Simulation summary

compound	symmetry	case	method	remark	result
otherwise H-terminated Si(110)	-	reaction Si2Cl6(g) → SiCl3* + SiCl3* (dissociative adsorption) at two bonded surface atoms (bare Si and bare Si), slab area 1.25 nm² per cell	r2SCAN+rVV10	its k-points omit Γ, so the gap may be too wide	top of the slab's occupied states referenced to vacuum before the step -5.14 eV; energy of the slab's lowest unoccupied state relative to the vacuum level before reaction -4.16 eV; E_HOMO (slab, vs. vacuum, after reaction, any gas product removed) -5.80 eV; E_LUMO of the reacted slab vs. vacuum (any gas-phase product removed) -3.76 eV
O out-diffusion at Si-terminated IrSi(011)	-	axes b < a < c, 1.3 O atoms/nm², from its most stable site up to 2.15 Å deep to that on the surface	RPBE on rescaled rev-vdW-DF2 geometries	not checked against measurements	overall electronic energy barrier (w/o ZPVE) 0.82 eV
single gas-phase pair of neutral Na and Sb atoms	-	state: lowest found, energy reference: free atoms	scalar-relativistic PBE0	not checked against measurements	V(r = 0.5 Å) 1080.5 eV; V(r = 0.6 Å) 620.8 eV; V(r = 0.7 Å) 383.9 eV; V(r = 0.8 Å) 246.8 eV; V(r = 0.9 Å) 155.5 eV; V(r = 1 Å) 97.94 eV
a-InGaZnO4 at a low density of 5.24 g/cm³	-	H atom (neighbours Ga at 1.57 Å (which has 3 O); nearest O at 2.75 and 2.81 Å) at an O vacancy holding one H (charge 0; as H on metal; the missing O was bonded to 2 Ga and 2 Zn; nearest metals Ga at 1.7 Å, Zn at 2.5 Å, Ga at 2.9 Å, In at 3.3 Å and Zn at 3.5 Å)	DFT-r2SCAN	a learned potential made the glass; this form is never the stable one in HSE06	s-projected atomic spin population (PAW sphere) 0.004 electrons
single-layer MoS2 with 2.9 adsorbed O atoms per nm²	-	1.40 nm^2 surface supercell	HSE06//r2SCAN+rVV10	this coverage is unstable against its neighbours, or a lower structure was missed	valence band edge of the slab, referenced to the vacuum level -7.41 eV; conduction band minimum of the slab relative to vacuum -5.40 eV
electron-impact cracking of AsOF2 gas to AsOF⁺ + F + 2e⁻	-	-	r2SCAN-D4//ωB97X-D3(BJ)	not checked against measurements	reaction threshold energy from thermochemistry at 0 K 13.90 eV
atomic F coadsorbed with 8.0 preadsorbed N atoms per nm² on Mo(110)	-	cell cross-section 1.12 nm^2	RPBE//rev-vdW-DF2	the same calculation in rev-vdW-DF2 missed its lab check on clean surfaces	adsorption energy E_ads (negative = bound) -4.00 eV; coverage-induced change in adsorption energy from the clean surface (positive if weaker) 0.61 eV
magnesium monoxide (MgO)	Fm-3m, no. 225	B_{Mg}–Vac_{O} complex, most favourable atomic arrangement for each defect charge	DD-r2SCAN	not checked against measurements	Ω_rel for q = +2 with EF at the valence-band maximum 5.3 Å³; relaxation volume for q = +2, EF at the CBM 26.0 Å³
NbRh	Pmma, no. 51	-	DFT-r2SCAN	not checked against measurements; the lattice has imaginary phonons at 295 K in one or more functionals	G/A (ballistic) across (001) 0.902 ×10¹⁵ S/m²; G/A (ballistic) across (100) 0.703 ×10¹⁵ S/m²; G/A (ballistic) across (010) 0.969 ×10¹⁵ S/m²; G/A (ballistic) across (110) 0.976 ×10¹⁵ S/m²; G/A (ballistic) across (101) 0.893 ×10¹⁵ S/m²; G/A (ballistic) across (011) 1.03 ×10¹⁵ S/m²
CNH2* dissociation into NH2* and C* on Ru(0001)	-	-	r2SCAN+rVV10//rev-vdW-DF2	the same calculation in rev-vdW-DF2 missed its lab check	ETS − EIS, with the adsorbed reactant as initial state 1.43 eV
adatom of H on the S face on free-standing monolayer MoSSe (Janus 2H)	-	-	DFT-HSE06	not checked against measurements	binding energy of the free neutral atom to the sheet (positive if bound) 0.75 eV
gas-phase DEA reaction AsOBr2 + e⁻ → AsOBr⁻ + Br	-	-	ωB97M-V//ωB97X-D3(BJ)	not checked against measurements	reaction threshold energy from thermochemistry at 0 K -1.10 eV
W5Si3	I4/mcm	W on Si's site paired with interstitial Si, lowest such form found	RPBE + dilute-defect thermodynamics with r2SCAN vibrations	not checked against measurements	base-10 logarithm of the equilibrium number of defects per lattice site at 400 °C in the stoichiometric compound -33.2; log10 of the equilibrium defect concentration per lattice site at 400 °C with 0.2 at.% excess Si -34.4; log10 of the equilibrium defect concentration per lattice site at 400 °C with 0.2 at.% excess W -32.7
(100) face of β-ZrF4	-	reaction Zr* + F* + SiI4(g) → ZrI* + SiFI3(g) at a top Zr atom (originally bonded to 6 F), 1.54 nm^2 surface supercell	r2SCAN+rVV10	not checked against measurements	ligand uptake energy (negative = exothermic) -0.20 eV
wurtzite-structure GaN containing 16.7 at.% calcium and 16.7 at.% tin relative to total cations	-	stress-free, Ga32Ca8Sn8N48 SQS supercell, one configuration, monodomain	DFT-PBEsol	the same calculation in r2SCAN+rVV10 missed its lab check; the gap is narrow, which makes responses unsure	d33 7.1 pm/V; d31 -3.3 pm/V; d15 -5.3 pm/V; effective piezoelectric coefficient d33,f of a clamped film along c 4.50 pm/V
interfacial Mo in the Rh(111)/Ti-TiN(111) coincidence interface (Ti-terminated TiN)	-	one impurity atom per 1.00 nm², near-coincidence match of 16:13 surface cells, in-plane rotation 13.9°, misfit accommodated by straining TiN -0.4% and -0.4%	RPBE	the same calculation in r2SCAN missed its lab check; an idealized interface, with no sites tried inside the TiN; the conductor would break within itself first	Rice-Wang change in cleavage work per impurity atom (negative when embrittling), impurity left on the Rh side of the cleaved interface -0.47 eV
reaction Al(EtCp)* → Al* + (EtCp)* on Al/Ir-terminated IrAl(110)	-	-	optB88-vdW//rev-vdW-DF2	this method puts whole depositions too far uphill	ΔrE for separately adsorbed species 0.61 eV
aqueous reaction Si(NH2)2F-NHSiH3 + F⁻ (Si–N cleavage, SiN_x cluster model)	-	1 further explicit water, etchant at 1 mol/L, associative path	r2SCAN-D4/SMD//B3LYP-D4	this method missed its lab check; the change with temperature is unreliable; with so few waters the separated reactants lie too high, so the etchant seems too reactive; ωB97M-V's Si-N barriers are far below those from measured etch rates	common logarithm of the transition-state theory (TST) rate per bond per second in 1 molar etchant at 80 °C 0.5
RhB	P63/mmc	-	rev-vdW-DF2	not checked against measurements	formation enthalpy at 298 K including harmonic vibrational contributions -0.394 eV/atom
gaseous AlH2(OH2)	-	name: aquadihydridoaluminium	binary-encounter-Bethe (BEB) theory on Hartree-Fock orbitals with an ωB97M-V threshold	not checked against measurements	Maxwellian electron-impact ionization rate coefficient at Te = 2 eV 1.2e-15 m³/s; Maxwellian electron-impact ionization rate coefficient at Te = 3 eV 5.3e-15 m³/s; Maxwellian electron-impact ionization rate coefficient at Te = 5 eV 2.1e-14 m³/s; Maxwellian electron-impact ionization rate coefficient at Te = 10 eV 7.2e-14 m³/s
hydroxylated α-Al2O3(0001) surface with 15.3 bridging OH groups per nm²	-	band of the O-H stretch of hydrogen-bonded OH bonded to two Al and Mo (the lower in wavenumber of 2 such; one mode per cell) at the reacting site after the step O-H* + MoOCl4 → O-MoOCl3* + HCl, supercell cross-section 1.4 nm²	DFT-PBEsol	not checked against measurements; the product may have lower forms	IR band intensity per simulation cell (electric field along the surface normal) 2.6 km/mol
bare bixbyite Y2O3(111)	-	O atom (in C2H3O2; bonded to C, and to 2 Y of the surface) of reacted acetic acid (split into C2H3O2 (on Y) and H (on O)), coverage 0.52 per nm²	PBEsol ΔSCF on r2SCAN+rVV10 geometries	its lab check passed, but had no case like this; other products may be lower	O 1s core ionization energy (relative to the vacuum level of the surface with no adsorbate, calibrated using one experimental peak) 536.82 eV; XPS chemical shift of O 1s from the substrate component 2.77 eV
surface reaction Al(C2H5)3F(ads) + TaF4(ads) → Al(C2H5)2F(ads) + Ta(C2H5)F4(ads) on Al-terminated Al3Ta(110)	-	-	rev-vdW-DF2	this method missed its lab check; the saddle is only one stage's, and another may be higher; DFT didn't follow the whole path	activation barrier from reactants adsorbed at infinite separation 0.66 eV
a free-standing (110) film of 4 cation layers cut from rutile (P42/mnm) GeO2	-	2×1 cell, with 4 H2O taken up on each face per 36 Å² cell	r2SCAN+rVV10	not checked against measurements; some molecules are loosely bound and turn easily; sensitive to the arrangement of H; the k-mesh can miss a band edge	mean electron affinity χ of the two faces, referenced to the bulk conduction band minimum 3.87 eV
interstitial H at the Σ9 (221)[1-10] symmetric tilt grain boundary in CsCl-type RuAl	-	3.75 solute atoms per nm²	PBEsol + Landauer transport	the same calculation in r2SCAN missed its lab check on pure metals' clean boundaries; may not be converged	added area-specific resistance vs. the undoped boundary 0.097 fΩ m²; specific resistance (resistance × area) 0.916 fΩ m²; 1 − T̄ (T̄ = mean electron transmission probability) 55.8 %; Landauer conductance per unit area 0.6093 ×10¹⁵ S/m²
gaseous Pt(O2CH)	-	name: (formato)platinum	ωB97M-V//ωB97X-D3(BJ)	-	ground-state spin multiplicity (2S + 1) 2
a shorted capacitor of wurtzite Al0.67Sc0.33N (0001) between Al(111) electrodes	-	10 cation planes thick, ordered alloy with zigzag chains of the rarer cation, fcc Al strained to fit the film, abrupt single-domain model	r2SCAN+rVV10	not checked against measurements; an electrode reconstructed	P⊥ (E = 0, mid-film structure, vs. layered hexagonal) 107.5 μC/cm²; D-field in the middle of the film 107.8 μC/cm²; out-of-plane strain at the film center relative to bulk with the same in-plane lattice parameters 0.2 %
amorphous In-Zn oxide (In:Zn = 1:2)	-	O atom (bonded to 2 In and 2 Zn; 3.36 Å from the defect) at an O vacancy holding two H (charge +2; as one H on metal and a hydroxyl; the missing O was bonded to 2 In and 2 Zn; nearest metals Zn at 2.0 Å, In at 2.1 Å, In at 2.6 Å, Zn at 3.0 Å and Zn at 3.0 Å)	LAK on r2SCAN geometries	such values missed their lab check; a learned potential made the glass	NQCC C_Q for ¹⁷O 2.40 MHz
single Ru adatom on Ni-substituted W(110) (Ni in 1/4 of the top layer)	-	-	DFT-PBEsol	the same calculation in r2SCAN+rVV10 missed its lab check on metal adatoms; the added element's arrangement is assumed	adatom binding energy relative to the free atom (negative = bound) -7.569 eV
clean TiN(100) surface	-	bis(cyclopentadienyl)ruthenium adsorbed on a full inhibitor layer of aniline (bound by aniline → C6H6N* + ½ H2; 4.5 per nm²), less one molecule per cell,, in-plane cell area 1.78 nm², pressure of the gas 10 Pa	transition-state theory on optB88-vdW//r2SCAN+rVV10	not checked against measurements; with estimated vibrations	log10 of the equilibrium fractional coverage by the intact molecule at 250 °C, ignoring reactions 0.0
free-standing (110)-oriented film of polar orthorhombic HfO2 (Pmn21, 5 cation layers thick)	-	indexing cell 3.4 Å × 5.1 Å × 3.8 Å, H2O uptake of 2 per 47 Å² per side	LDA on r2SCAN+rVV10 geometries	not checked against measurements	energy above the monoclinic bulk (space group P21/c), with H2O referenced to the free molecule at 0 K 183.4 meV per cation; energy of the uncleaved crystal above the bulk monoclinic phase (space group P21/c) 101.0 meV per cation
fluorine on oxygen's site in a stack of monoclinic HfO2(010) sandwiched between TiN(001) electrodes with 7.5 more oxygen atoms per nm²	-	in m-HfO2, 10.0 Å from the outermost atomic plane of the electrode at interface 1, coordinated by 3 Hf, 9.4×10¹³ cm⁻²	DFT-r2SCAN	one site in one model	charge state at the electrode Fermi level 1 e; ΔN_Bader of the electrode due to the defect (positive for electrons gained) 0.34; Bader effective charge of the F atom (negative = electrons gained) -0.81 e; d(F–Hf), shortest bond of the F atom 2.16 Å